AbC BcA parallel bilayer, CdI₂-type ZnBr₂ on SnSe₂, stacking order: bottom → top, anions: uppercase, in-plane lattices: strained to match | optB86b-vdW (remark: not checked against measurements) | electrostatic potential step (vacuum above minus below): 97.6 mV | interlayer shear mode of rigid layers: 12.6 cm-1 | interlayer breathing mode of rigid layers: 27.1 cm-1
wurtzite GaN, Cd–Si defect pair (Cd(Ga)–Si(Ga)), charge +1, spin 1/2, about C1 symmetry, nucleus: Ga with 4 N at 1.93 to 1.95 Å, 1.95 Å from the atom with the most spin, the higher in isotropic coupling's size of 2 such | PBEsol on HSE06 geometries | quadrupole coupling eQVzz/h of ⁶⁹Ga: 9.26 MHz | net spin on the atom (in its Voronoi cell): -0.001 electrons
BeO (No. 186), (0001) slab, 21.9 Å WZ slab, stepped termination (2D cell 5.39 Å, 5.39 Å, 60°), Be site 2.05 Å inward of one face's outermost atom | DFT-r2SCAN (remark: may depend on the slab's thickness) | Bader charge: 1.73 e | shortest Be-O distance: 1.557 Å
amorphous In-Ga-Zn-O (In:Ga:Zn = 3:1:1), O atom (bonded to 2 In, 1 Ga and 1 Zn; 3.19 Å from the defect) at interstitial H (charge -1; as H on metal; nearest metals In at 1.8 Å, In at 2.0 Å, Ga at 3.2 Å, Zn at 3.3 Å and Ga at 3.5 Å) | DFT-r2SCAN (remark: not checked against measurements; a learned potential made the glass; usually not the lowest form at this charge; without the cell's charged background, about 0.2 eV higher per unit of positive charge; with the core hole its sign may differ) | initial-state O 1s binding-energy shift (relative to its element's mean in the defect-free film): -0.40 eV | initial-state O 1s binding-energy shift (relative to the same atom without the defect): -0.02 eV
perovskite-phase BaTiO₃ with La occupying 4 of the Ba sites and Sc occupying 4 of the Ti sites in 8 formula units, 1 SQS, stress = 0, SG Cc, pseudocubic a ≤ b ≤ c | PBEsol on r²SCAN+rVV10 geometries (remark: this method missed its lab check) | optical permittivity along a: 5.51 | optical permittivity along b: 5.51 | optical permittivity along c: 5.60
antiferrodistortive SrTiO₃, substitutional Ag on the Ti site (Ag(Ti)), net magnetization 1 μB (q = -2), 0 μB (q = -3) | DD-r²SCAN (remark: depends on the cell's size; may include a distortion of the host itself; such values missed their lab check) | emission width at 0 K (hole capture at charge -3): 0.48 eV
zinc blende Si₀.₅Ge₀.₅, substitutional Cd on the Si site (Cd(Si)), an ordered alloy, charge 0, spin 1, about C3v symmetry, nucleus: Si with 4 Ge at 2.36 to 2.41 Å, 2.36 Å from the atom with the most spin, mean of 3 alike | r²SCAN on HSE06 geometries (remark: the ground state is unsure; probably depends on the cell's size) | net spin on the atom (in its Voronoi cell): 0.010 electrons
amorphous In-Ga-Zn-O (In:Ga:Zn = 3:2:1), O atom (bonded to 3 In and 1 Ga; 3.12 Å from the defect) at interstitial H (charge -1; as H on metal; nearest metals In at 1.8 Å, In at 2.2 Å, Ga at 3.0 Å, Zn at 3.6 Å and In at 3.7 Å) | LAK on r²SCAN geometries (remark: such values missed their lab check; a learned potential made the glass; usually not the lowest form at this charge; includes a lasting rearrangement of the glass) | quadrupole coupling C_Q of ¹⁷O: -2.93 MHz
V₂AlC (No. 194), interstitial Os (Osᵢ) diffusion | PBEsol on r²SCAN geometries (remark: not checked against measurements) | migration barrier (within the (001) plane): 0.63 eV | upper bound on the migration barrier (in all three dimensions): 5.92 eV | solution energy at the highest saddle (against bulk Os): 4.16 eV
hydroxylated (0001) surface of wurtzite-type ZnO, bearing 5.6 bridging OH groups per square nanometre, reaction OH* + tBuOH → OtBu* + H2O (surface group's replacement), 1.08 nm² surface cell | r²SCAN+rVV10 (remark: not checked against measurements; the polar slab has an unscreened field) | adsorption energy before reaction (negative if bound): -1.32 eV | reaction energy (from the separated reactants to the separated products, at the best site found): -0.18 eV
gas-phase protolysis Hf(N(CH3)2)3Cp + CH3OH → Hf(N(CH3)2)3(CH3O) + CpH | PW6B95-D3(BJ)//ωB97X-D3(BJ) (remark: the same calculation in ωB97M-V missed its lab check on activation energies; part of the path wasn't followed, so the barrier may be higher) | activation enthalpy at 298 K (from separated reactants, singlet path): 58.3 kJ/mol
TiO₂ (No. 136), rutile-type, [100] uniaxial tension, all other stress components relaxed | DFT-r2SCAN (remark: past the first instability in r2SCAN) | strain energy (at 32.5% tensile strain): 425.6 meV/atom | strain energy (at 35% tensile strain): 470.7 meV/atom
bixbyite In₂O₃, Ga–F defect pair (Ga(In)–Fᵢ), charge 0, spin 1/2, on the In site with 6 O at a mean 2.18 Å, about C1 symmetry, nucleus: In with 1 F at 2.14 Å and 6 O at 2.15 to 2.27 Å, 2.24 Å from the atom with the most spin | r²SCAN on HSE06 geometries | quadrupole coupling eQVzz/h of ¹¹⁵In: -97.5 MHz | net spin on the atom (in its Voronoi cell): -0.004 electrons
a single Hf adatom on TiN(111), with a full layer of O in the places of the next N | RPBE (remark: the same calculation in r2SCAN+rVV10 missed its lab check on barriers; an idealized termination) | hopping diffusion barrier in the easiest direction: 1.148 eV
β-phase Si₃N₄(0001) at coverages of 6.0 NH₂ nm⁻² and 6.0 NH nm⁻², reaction N-H* + P(NMe2)3 → N-P(NMe2)2* + HNMe2 (first ligand exchange), 1.50 nm² supercell | r²SCAN+rVV10 (remark: charges from the smooth valence density) | Bader charge of the reacting H atom at the transition state: 0.53 e | Bader charge of the reacting P atom at the transition state: 1.86 e
initially bare MgO(100) with 2.8 O per 100 Å² replaced by S, 1.41 nm² surface cell | r²SCAN+rVV10 (remark: from a provisional projection) | mean ICOHP of the intact back bonds to O before the modification (surface Mg bonded to 1 S of the added atoms): -1.36 eV | mean ICOHP of the intact back bonds to O after the modification (surface Mg bonded to 1 S of the added atoms): -1.33 eV
aqueous-phase reaction of H2O with SiF₃-SiH(SiH₃)₂ (Si cluster model) that breaks the Si-Si bond, associative route in pure H₂O, 3 explicit waters in addition to the reactants | PBE0-D3(BJ)/SMD//B3LYP-D4 (remark: this method missed its lab check; the change with temperature is unreliable) | log10 of the Eyring rate per bond in s⁻¹ (80 °C, in pure water): 0.6 | log10 of the Eyring rate per bond in s⁻¹ (160 °C, in pure water): 1.3
cubic Y₂O₃, substitutional Ni on the Y site (Ni(Y)), 6-fold O-coordinated Y site, mean distance 2.28 Å, total magnetic moment 1 μB for q = -2 and 0 μB for q = -3, metastable configuration for q = -2 | DD-r²SCAN (remark: it has rearranged away from the named sites; a lower electronic state was found; the host also self-traps holes; such values missed their lab check) | vertical emission energy if radiative (hole capture at charge -3): 5.08 eV
INT2 of the aqueous Si–N bond cleavage in the Si(NH₂)₃–NHSiF₃ silicon nitride model cluster by HF with H₃O⁺, 3 further explicit waters, etchant at 1 mol/L, its parts already together, associative path; at this point: adduct | ωB97M-V/SMD//B3LYP-D4 | Si-N Wiberg bond order (bond to the leaving group): 0.74 | Si-F Wiberg bond order (new bond): 0.48
GaP (F-43m) with Se on 1.56% of the P sites (3.9×10²⁰ cm⁻³), periodic array of neutral dopants, at the undoped r2SCAN lattice, no spin-orbit coupling | LAK on r²SCAN geometries (remark: not checked against measurements) | shift of the valence band edge on doping (aligned at the host's cores): -0.027 eV | spectral weight kept by the valence band edge: 99 % | share of the valence band edge on Se: 0.7 % | shift of the conduction band edge on doping (aligned at the host's cores): -0.037 eV | spectral weight kept by the conduction band edge: 94 % | share of the conduction band edge on Se: 2.1 %
clean (001) face of TiSi₂ in the C54 structure, O atom (bonded to C; O-C 1.14 Å) of intact adsorbed Mo(CO)6, adsorbate coverage of 0.64 per nm² | PBEsol ΔSCF on r²SCAN+rVV10 geometries (remark: not checked against measurements; the thin slab distorts; the surface is metastable, as it has a lower form; at best metastable, as a reacted form is lower) | core-level O 1s binding-energy shift (relative to O bonded to C in gaseous hexacarbonylmolybdenum, after adding the adsorbate-free surface's work function): -3.05 eV
a single Sn adatom on Ru(0001) | r²SCAN+rVV10 | distance to the nearest Ru atom (at its lowest site): 2.69 Å | height above the clean surface's outermost atom (at its lowest site): 2.14 Å | Bader charge (at its lowest site): 0.36 e | magnitude of its Hirshfeld spin moment (at its lowest site): 0.00 μB | energy in the hcp hollow less that in the fcc hollow: -0.076 eV
N dangling bond (backed by two Si) with added F near the interface of Si₃N₄ on the polar faces of GaN, a-Si₃N₄/GaN(0001) Ga-face, interface 1, 5.4 Å into the a-Si₃N₄ | DFT-HSE06 (remark: one site in one model; a lower structure may be missing; the passivant doesn't stay bonded at the defect; the defect moves or rebonds away from this site; this method missed its lab check) | transition level above valence band of GaN (-1/-2): 2.65 eV
MgAl₂O₄ spinel, substitutional Ta on the Mg site (Ta(Mg)) | DD-RSH-CAM | highest stable charge: 3 e | lowest stable charge: -2 e